Calculated properties

Cd5Hg2Te7 (R3m); MACE-MPA-0 (machine-learned potential); formation energy per atom -0.41 eV/atom
In₃HfRh₈ (No. 156); BEEF-vdW; density of electronic states g(E) within roughly 0.4 eV on either side of the Fermi level 0.954 states/eV per atom
Ta₂Mn₃Al (No. 123), ε_biax = -3.6% in the (110) plane; LDA; magnetization M 0.24 μB/atom
LiLuS2 (R-3m), -1.5% biaxial strain in the (0001) plane; PBEsol; harmonic mean of the directional hole effective masses 0.573 m_0; total energy per atom referenced to zero strain 3.958 meV/atom; mean in-plane stress σ∥ (positive = tensile) -2.310 GPa
TaMn₂Ga (No. 123); rMS-RPBEl; atomic volume 13.3 Å³ per atom
C₁₄H₁₄N₄S₆ (No. 2); rVV10; atomic volume 11.5 Å³ per atom
V₄GaGeC₂ (No. 187); AM05; density of electronic states g(E) within roughly 0.2 eV on either side of the Fermi level 0.540 states/eV per atom
AlWTiHf₂N₅ (No. 44), +2% uniaxial strain parallel to [010]; revTPSS; density of electronic states g(E) within roughly 0.2 eV on either side of the Fermi level 0.372 states/eV per atom
Hf₂Co₃Ga (No. 166); MACE-MPA-0 (machine-learned potential) (remark: without LO-TO splitting); highest-frequency Γ mode without LO–TO splitting 290 cm^-1
PbGe₄S₂Te₃ (No. 8); PBEsol (remark: doubtful: the gap is so narrow that the bands may be inverted); harmonic mean of the directional hole effective masses 0.097 m_0
Al₄GaP₅ (No. 82), in the Al₄GaAs₅ lattice; vdW-DF3-opt1 (remark: doubtful); electron effective mass m* 0.36 m_0
chalcopyrite-type CuPN₂, ε_biax = -0.8% in the (100) plane; HSE06; calculated band gap Eg 3.32 eV
Ce₂MnRuSi₂ (No. 115); LDA; density of electronic states g(E) within roughly 0.2 eV on either side of the Fermi level 1.725 states/eV per atom
Fe₂TlO₃ (No. 63); r2SCAN; magnetization M 0.83 μB/atom
BaLi2GeSSe3 (P1); PBEsol (remark: doubtful: it relaxed to a cell whose proportions differ from the given one's by over 8%); calculated minimum direct band gap 1.356 eV
Sc₂FeRu₃C₂P₂ (No. 8), under biaxial strain of +1.6% in the (100) plane, other dimensions fixed; vdW-DF2; calculated band gap Eg 0.00 eV
HfNbSnS₆ (No. 8); r²SCAN+D3(BJ); formation energy per atom -1.18 eV/atom
C₂₀H₁₆Br₂ (No. 2); DSH; calculated band gap Eg 5.57 eV
Sn3CGe2 (P-4m2); r2SCAN; density of electronic states g(E) within roughly 0.4 eV on either side of the Fermi level 0.122 states/eV per atom
polar orthorhombic zirconia, ε_biax = -1.5% in the (010) plane; revTPSS (remark: doubtful); electron effective mass m* 1.82 m_0
Cu₃Ta₁₃ (No. 38), in the Cu₃Mo₁₃ lattice; rev-vdW-DF2; density of electronic states g(E) within roughly 0.4 eV on either side of the Fermi level 0.777 states/eV per atom
LiAlS2 (R3m); TASK; electron effective mass m* 0.40 m_0
RhCo3Ag (R3m); BEEF-vdW; calculated band gap Eg 0.00 eV
Eu₂Zn₂SiGe (No. 187); r2SCAN (remark: doubtful: the average over energy may be far from the value at the Fermi level itself, and can even change the other way); density of electronic states g(E) within roughly 0.2 eV on either side of the Fermi level 1.409 states/eV per atom